{"compound": "C (carbon)", "space_group": "Fd-3m", "system": "equitriaxial tensile stress state", "method": "r2SCAN", "C–C distance for the most elongated neighbor pair under 0% average linear strain [Å]": 1.541, "C–C distance for the most elongated neighbor pair under 0.8% average linear strain [Å]": 1.553, "C–C distance for the most elongated neighbor pair under 2% average linear strain [Å]": 1.572, "C–C distance for the most elongated neighbor pair under 4% average linear strain [Å]": 1.602, "C–C distance for the most elongated neighbor pair under 6% average linear strain [Å]": 1.633, "C–C distance for the most elongated neighbor pair under 8% average linear strain [Å]": 1.664}